1. amorphous InGaZnO<sub>4</sub> cooled from the melt at 270 K/ps, Ga atom (bonded to 4 O; 3.40 Å from the defect) at an O vacancy holding one H (charge +1; as H on metal; the missing O was bonded to 1 In and 3 Zn; nearest metals Zn at 1.9 Å, Zn at 2.3 Å, In at 2.6 Å, Zn at 2.9 Å and Ga at 3.2 Å): HSE06 on r²SCAN geometries (remark: such values missed their lab check; a learned potential made the glass; includes a lasting rearrangement of the glass) quadrupole coupling C_Q of ⁷¹Ga 33.2 MHz